Calculated properties

According to r2SCAN+rVV10, against HSE06's band edges, gallium substituting for carbon (Ga_C) in C6H4B2N2SeCl6 (#15) has a donor ionization energy ΔED from the conduction band edge of 1.93 eV and a depth of the deepest CTL from the closest band edge of 0.68 eV.
According to a hydrogen-like model (on r2SCAN's band mass), interstitial C in SnTaO3 (C2) (remark: a hydrogen-like estimate) has a donor ionization energy ΔED from the conduction band edge of 0.00 eV and a depth of the deepest CTL from the closest band edge of 0.02 eV.
At the a hydrogen-like model (on r2SCAN's band mass) level, a sodium interstitial (Na_i) in cubic strontium titanate (remark: a hydrogen-like estimate) shows a donor ionization energy ΔED from the conduction band edge of 0.00 eV and a depth of the deepest CTL from the closest band edge of 0.00 eV.
At the r2SCAN, against HSE06's band edges level, bismuth substituting for silicon (Bi_Si) in Ga3SiCN3 (#6) shows a donor ionization energy ΔED from the conduction band edge of 1.11 eV, an acceptor level position above Ev of 3.14 eV and a depth of the deepest CTL from the closest band edge of 1.11 eV.
According to r2SCAN, against HSE06's band edges, Ru on Nb's site in Li4Ta3NbO12 (R3) has a donor ionization energy ΔED from the conduction band edge of 3.63 eV, an acceptor level position above Ev of 3.10 eV and a depth of the deepest CTL from the closest band edge of 2.08 eV.
According to r2SCAN, against HSE06's band edges, interstitial H in Y3InO6 (R-3) has a donor ionization energy ΔED from the conduction band edge of 1.59 eV, a depth of the deepest CTL from the closest band edge of 1.59 eV, an acceptor level position above Ev of 3.61 eV and a H⁺ interstitial formation energy at the top of the valence band (chemical potential from H2 gas) of -1.74 eV.
At the r2SCAN+rVV10, against HSE06's band edges level, antimony substituting for tellurium (Sb_Te) in ordered MgTe0.8Se0.2 (#156) shows a donor ionization energy ΔED from the conduction band edge of 2.39 eV, an acceptor level position above Ev of 1.13 eV and a depth of the deepest CTL from the closest band edge of 1.13 eV.
According to r2SCAN+rVV10, against HSE06's band edges, a native copper interstitial (Cu_i) in Ba2Cu2S3 (#12) has a donor ionization energy ΔED from the conduction band edge of 0.37 eV, an acceptor level position above Ev of 1.14 eV and a depth of the deepest CTL from the closest band edge of 0.37 eV.